- amorphous InGaZnO4 with a low mass density of 5.53 g cm⁻³, In atom (bonded to 6 O at 2.05 to 2.42 Å), quenched structure 8, no defects: LAK on r2SCAN geometries (remark: such values missed their lab check, which had only other elements; a learned potential made the glass) C_Q(¹¹⁵In) -202 MHz